Computed values

r²SCAN+rVV10 gives a surface Pd atom (bonded to 9 Pd, and to Al of the adsorbate; level with the adsorbate-free surface's top heavy atom; one of 3 alike) beside reacted AlEt3 (split into C2H5Al (on Pd) and 2 × C2H5 (on Pd)) on bare Pd(111) (coverage 0.95 per nm²) (remark: other products may be lower) a shortest bond length Pd-Pd of 2.72 Å, a longest bond length Pd-Pd of 2.84 Å and a bond length Pd-Al (to the adsorbate) of 2.40 Å.